Computed values

r2SCAN gives CePu₂N₄ (Fd-3m) a volume of 16.6 Å³/atom.